Calculations on a Ga vacancy near the interface of Al2O3 on Ga-terminated GaAs(001) (0.1 Å into the GaAs from interface 1, the upper cation-terminated (001) face of GaAs against Al2O3, at a site bonded to 2 As + 3 O) with HISS (remark: one site in one model; includes a wider rearrangement of the stack; the defect moves or rebonds away from this site; not converged with the cell's size; the same calculation in HSE06 missed its lab check) yield a transition level above valence band of GaAs (+1/-1) of 0.34 eV.